{"compound": "single-layer MoS2 in which S has been replaced by Cl at a density of 2.9 per square nanometre", "system": "recoil ejection of Mo from the surface, kick along the outward normal to the Mo atom, which has 4 Mo-S and 2 Mo-Cl bonds to the surface and lies 1.90 Å below the highest atom, 1.40 nm² cell at 0 K, one trajectory after a recoil of 12.14 eV, the departing fragment being the kicked atoms with any ligands that hung on them, less any that have broken away", "method": "r2SCAN molecular dynamics", "peak force opposing the fragment's departure [eV/Å]": 10.66, "upward displacement of the departing fragment at the peak retarding force [Å]": 0.68}